B2GP-PLYP-D3(BJ)//ωB97X-D3(BJ) predicts that the gas-phase dissociation WCp(CO) → W(CO) + Cp (remark: not checked against measurements; a ground state's spin is unsure) has a bond dissociation energy at 0 K of 4.80 eV. r2SCAN-D4//ωB97X-D3(BJ) predicts that gas-phase CFBr3 fragmenting into CBr3 and atomic fluorine (remark: not checked against measurements) has a bond dissociation energy at 0 K of 4.32 eV. PBE0-D3(BJ)//ωB97X-D3(BJ) gives the gas-phase dissociation AlH2(OMe) → AlH(OMe) + H (remark: not checked against measurements) a bond dissociation energy at 0 K of 3.37 eV. ωB97M-V//ωB97X-D3(BJ) gives the gas-phase dissociation IrF → Ir + F (remark: not checked against measurements; includes a large, rough spin-orbit shift) a bond dissociation energy at 0 K of 4.17 eV.